{"formula": "S-on-O substitution near the interface between an amorphous HfO2 overlayer and a MoS2 monolayer", "case": "layer: amorphous HfO2, distance from interface 2: 1.4 Å, bonded atoms: 4 Hf", "xc": "HISS", "remark": "one site in one model; shallow levels aren't counted; includes a wider rearrangement of the stack", "thermodynamically stable charge state for a Fermi energy at the VBM of single-layer MoS2 [e]": 2, "thermodynamically stable charge state q at EF = Ec of monolayer MoS2 [e]": 0.00}
{"formula": "diamond cubic Si", "case": "chlorine interstitial, charge 0, spin 1/2, about C2 symmetry, nucleus: Si with 4 Si at 2.35 to 2.36 Å, 3.25 Å from the atom with the most spin, mean of 2 alike", "xc": "r²SCAN on HSE06 geometries", "remark": "the cell is far too small for this state; sensitive to the k-mesh", "net unpaired spin inside the atomic Voronoi polyhedron [electrons]": 0.011}